Calculated properties

formula	space group	theory	incompressibility [GPa]
hexagonal TiCrC2	P6_3/mmc	r2SCAN	259
Zr2PdPt	Pmn21	r2SCAN	162
Ba3Sr2Si2N6	C2/c	r2SCAN	81
tetragonal Co2VIn	P4/mmm	r2SCAN	159